Calculations on Bi substituting for Se (site 3 of 3) in Cs2La2SSe3 (space group P3m1) (1 in 12) with DFT-HSE06 yield a calculated largest spacing between adjacent energy levels near the Fermi level of 1.360 eV, a calculated energy separation between the highest filled and lowest empty states of 0.000 eV, a net spin magnetic moment per cell of 1 μ_B and a maximum atom-resolved spin moment of 0.368 μ_B.